Computed values

According to DFT-r2SCAN, an In atom (bonded to 5 O at 2.07 to 2.26 Å) in a-InGaZnO₄ cooled at a rate of 270 × 10¹² K/s (defect-free, quenched sample 2) (remark: such values missed their lab check, which had only other elements; a learned potential made the glass) has a C_Q(¹¹⁵In) of 131 MHz and an asymmetry parameter of the nuclear quadrupole interaction of 0.56.